formula & symmetry & method & reflectance (450 nm) [%] & reflectance (550 nm) [%] & reflectance (633 nm) [%] & reflectance (650 nm) [%] \\
\hline
orthorhombic ZrPd6In5 & Immm, orthorhombic & r2SCAN meta-GGA & 47 & 56 & 59 & 60 \\
tetragonal MgHg2 & I4/mmm, tetragonal & r2SCAN meta-GGA & 79 & 77 & 77 & 77 \\
cubic ScRu2Ga & Fm-3m, cubic & r2SCAN meta-GGA & 29 & 36 & 35 & 46 \\
monoclinic TiCu8Zn2 & C2/m, monoclinic & r2SCAN meta-GGA & 68 & 68 & 67 & 67 \\
AuNb2Se6 & C2/m & r2SCAN+rVV10 & 38 & 39 & 37 & 37 \\
rhombohedral Sr2Pd6SnAs & R-3m, rhombohedral & r2SCAN meta-GGA & 48 & 50 & 52 & 52 \\
tetragonal YPdCuSi2 & I-4m2, tetragonal & r2SCAN meta-GGA & 40 & 43 & 50 & 50 \\
monoclinic Pr2Re3B6 & C2/c, monoclinic & r2SCAN meta-GGA & 46 & 48 & 50 & 50 \\